Q: What does DFT (r2SCAN) give for cadmium(II) sulfide in P63mc (wurtzite structure, in tension along [2-1-10], other stresses relaxed)?
A: The bond distance r_Cd–S (bond with the largest elongation, ε_tensile = 19.5%) is 2.663 angstrom, the bond distance r_Cd–S (bond with the largest elongation, ε_tensile = 20%) is 2.666 angstrom, the bond distance r_Cd–S (bond with the largest elongation, ε_tensile = 20.6%) is 2.669 angstrom and the bond distance r_Cd–S (bond with the largest elongation, ε_tensile = 21.2%) is 2.668 angstrom.